| crystal | symmetry | system | functional | remark | result |
|---|---|---|---|---|---|
| the reaction Ni(CH2CHCH2)(Cp)* → Ni(CH2CCH2)(Cp)* + H* on Si-terminated NiSi2(111) precovered with 5.2 I per nm² | - | 1.15 nm² cell | r2SCAN+rVV10//rev-vdW-DF2 | the same calculation in rev-vdW-DF2 missed its lab check on clean surfaces' barriers | E_a from the adsorbed reactant 1.00 eV |
| rutile TiO2 | - | Ti-site Au (Au_Ti), net spin 1 μB at charge 0 and 0 μB at charge -1, in a metastable form at charge 0 and -1 | HSE06 + one-dimensional multiphonon theory | one charge is never the lowest (negative U); depends on the cell's size; the host also self-traps holes; a lower state was found; other routes probably dominate; depends on where the coupling is taken; such values missed their lab check badly, and real capture can be far faster | direct multiphonon hole capture cross-section at room temperature, charge state -1 3e-21 cm²; direct multiphonon hole capture cross-section at 150 K, charge state -1 2.7e-21 cm²; direct multiphonon hole capture cross-section at 450 K, charge state -1 4.1e-21 cm²; hole capture coefficient C_p at room temperature by direct multiphonon capture, initial charge state -1 2.1e-14 cm³/s; thermal activation energy of σ_p near 300 K, hole capture by the defect in charge state -1 0.02 eV |
| gas-phase ligand-exchange reaction MoH(O)2Br + SiH4 → MoH2(O)2 + SiH3Br | - | - | ωB97M-V//ωB97X-D3(BJ) | not checked against measurements | enthalpy barrier at 298 K with respect to the free reactants on the singlet potential energy surface 82.9 kJ/mol |
| reaction Mo(N(CH3)2)2* + H* → Mo(N(CH3)2)* + HN(CH3)2* on Mo/Si-terminated tetragonal MoSi2(110) | - | - | harmonic transition-state theory on RPBE//rev-vdW-DF2 | the saddle is only one stage's, and another may be higher; DFT didn't follow the whole path | log10(k_f/s⁻¹) at 200 °C, per site at unit coverages 0.3; log10(k_f/s⁻¹) at 300 °C, per site at unit coverages 2.5; log10(k_f/s⁻¹) at 400 °C, per site at unit coverages 4.1; log10(k_rev/s⁻¹) at 300 °C, per site at unit coverages 3.6 |
| amorphous SiO2 with 4.1 × 10¹⁴ OH groups/cm² | - | reaction O-H* + O-Sn(iPr)(NMe2)2* → (O)2Sn(iPr)(NMe2)* + HNMe2 (later ligand exchange; following O-H* + Sn(iPr)(NMe2)3 → O-Sn(iPr)(NMe2)2* + HNMe2; the grafted Sn is bonded to one O of the surface), 1.45 nm² cell | r2SCAN+rVV10 | may be largely strain; one patch of a glass that a learned potential made | change in zero-point energy on reaction to the separated products -0.02 eV |
| a-In-Zn-O (cation ratio In:Zn = 2:1) | - | O atom (bonded to 3 In and 1 Zn at 1.94 to 2.23 Å), defect-free, quenched sample 5 | r²SCAN | such values missed their lab check; a learned potential made the glass | C_Q(¹⁷O) -1.53 MHz; asymmetry parameter of the nuclear quadrupole interaction 0.69 |
| C | Fd-3m, No. 227 | Ge–vacancy pair (Vac_C–Ge_C), charge +1, spin 1/2, about C2h symmetry, nucleus: C with 3 C at 1.51 to 1.53 Å and 1 Ge at 2.02 Å, with the most spin, mean of 2 alike | HSE06 | - | isotropic HFCC for ¹³C 85.4 MHz; ¹³C anisotropic hyperfine parameter b (A∥ = a + 2b) 26.7 MHz; atomic spin population (Voronoi partitioning) 0.229 electrons; local s-channel spin population (PAW-sphere projection) 0.016 electrons; atomic p spin population ρ_p (PAW sphere) 0.146 electrons |
| perovskite SrZrO3 with 2 Na substituting for Sr and 1 O vacancy per 8 formula units | - | lowest arrangement found, stress-free, space group Pm | r2SCAN+rVV10 | not checked against measurements | ⟨Sr–X⟩ bond length 2.660 Å; minimum bond length around Sr 2.441 Å; effective number of neighbours coordinating strontium 7.8; largest deviation of Sr from its ideal lattice site 0.27 Å; ⟨Na–X⟩ bond length 2.501 Å; minimum bond length around Na 2.392 Å |
| zinc-blende Si0.5Ge0.5 | F-43m, No. 216 | Si-site Cu (Cu_Si), an ordered alloy, net spin 0 μB at charge -1 and 1 μB at charge -2 | r²SCAN | the spin is unsure; such values missed their lab check | lattice relaxation energy in charge state -1, starting from the relaxed structure of charge state -2 0.05 eV; Huang-Rhys parameter for charge state -1, from the relaxed geometry of charge state -2 3.5; effective mode energy in charge state -1, one-dimensional -1/-2 configuration coordinate 14 meV; lattice relaxation energy in charge state -2, starting from the relaxed structure of charge state -1 0.06 eV; Huang-Rhys parameter for charge state -2, from the relaxed geometry of charge state -1 3.9; effective mode energy in charge state -2, one-dimensional -1/-2 configuration coordinate 15 meV |
| GeSe2 with an amorphous structure | - | one CO molecule, at one cell's lowest site, centred 3.41 Å from the nearest atom of the undisturbed glass, closest contact C to Se 3.16 Å | r2SCAN+rVV10 | not checked against measurements; a learned potential made the glass | E_sol (vs. free gas, < 0 if bound) -0.31 eV; solution-energy zero-point correction ΔE_ZPE 0.03 eV |
| amorphous In-Ga oxide (In:Ga = 3:1) | - | In atom (neighbours O at 2.03, 2.05, 2.15 and 2.21 Å; nearest metal Ga at 3.12 Å; 2.26 Å from the defect) at an O vacancy (charge +1; the missing O was bonded to 2 In and 1 Ga; nearest metals Ga at 1.7 Å, In at 2.3 Å, In at 2.4 Å, In at 3.1 Å and Ga at 3.5 Å) | r²SCAN | not checked against measurements; a learned potential made the glass; this method's Ga and In couplings were 30 to 70% too small in two measured radicals; the isotropic part lacks core polarization; this form is never the stable one in HSE06 | a_iso(¹¹⁵In) 59.5 MHz; A_min(¹¹⁵In) (hyperfine principal value of smallest magnitude) 48.1 MHz; ¹¹⁵In hyperfine interaction along the principal axis of second-strongest coupling 52.9 MHz; ¹¹⁵In A-tensor principal value (largest by absolute value) 77.4 MHz |
| gaseous Mn2(C4H14NSi2)4 in the saturated vapor over solid Mn2(C4H14NSi2)4 (C4H14NSi2 has SMILES C[SiH](C)[N-][SiH](C)C) | - | molecular crystal, space group P-1, 1 formula unit per primitive cell | PBE0-D4//rev-vdW-DF2 | the same calculation in rev-vdW-DF2 missed its lab check on differences between like compounds; melting and decomposition are ignored; this method overstates metal-organics' vapor pressures, on average over tenfold; the crystal's bond lengths may be wrong, to judge by measurements; a very soft mode may overstate the entropy and pressure | vapor mole fraction y_i at P_sat = 1 Torr 0.99 |